[r2SCAN meta-GGA] interstitial O at the asymmetric 35.4° grain boundary (1 -4 1)/(-11 -4 5) (Σ27) in bcc Mo, site ranked 1 of 87 from the most stable by a learned potential, 0.79 solute atoms per nm² (remark: not checked against measurements; the solute changed the boundary's structure): segregation energy from its most stable site in bulk Mo (negative if bound) = -2.74 eV